First-principles data

Formula	Space group	System	Method	Single-atom spring constant k_max along the stiffest direction with all other atoms clamped [eV/Å²]	Second-largest eigenvalue of the single-atom Hessian (all other atoms frozen) [eV/Å²]	Self-force constant along the softest principal axis with the rest of the lattice frozen [eV/Å²]	ΔZPE (H − D, harmonic approximation) [meV]
wurtzite GaN	P6_3mc	H-Ge pair (H_i–Ge_Ga), charge 0, Cs symmetry, atom: the defect's H, with 1 Ge and 2 Ga as neighbours	DFT-r2SCAN	10.7	6.85	5.71	77